LDA gives a two-dimensional crystal of BiSb3Te3Se3 an electron affinity of 5.0 eV.

MACE-MPA-0+D3(BJ) (machine-learned potential) gives a sheet of gray As (R-3m) (1 layer) a cleavage energy of 0.7 J/m2.